Simulation summary

compound, space group, system, theory, result
FeCoPtNi, Pmmm, +1.6% biaxial strain in the (010) plane, optB88-vdW, "electronic DOS in a window of about ±0.2 eV centered on the Fermi energy 0.746 states/eV per atom; mean carrier speed at the Fermi energy 3.533 10⁵ m/s; spin polarization ratio near the Fermi energy -50.60 %; maximum local spin moment 2.946 Bohr magnetons; strain energy 3.483 meV per atom; average in-plane normal stress (+ tensile, − compressive) 2.857 GPa"
CsLiMoS4, F-43m, -, PBEsol, ρ_calc 2.187 g cm⁻³; mean nearest-neighbor separation 2.494 angstrom; length of lattice vector a 10.34 angstrom; S-site bond length averaged over the 2 nearest neighbours 2.239 angstrom
Sr2PdO3, Immm, under biaxial strain of -0.75% in the (100) plane, MACE-MPA-0 (machine-learned potential), frequency of the lowest Γ-point optical mode (negative values denote imaginary frequencies) -93.19 1/cm
AuCd, P6_3/mmc, keeping the AuSn lattice, PBE, "electronic DOS in a window of about ±0.2 eV centered on the Fermi energy 0.275 states/eV per atom; mean carrier speed at the Fermi energy 10.86 10⁵ m/s; isotropically averaged Drude plasma energy 6.608 eV; free-carrier plasma energy in the ab plane 6.721 eV; Drude plasma frequency for light polarized along c 6.375 eV; bulk resistivity × MFP, directional mean 13.79 10⁻¹⁶ Ω m²"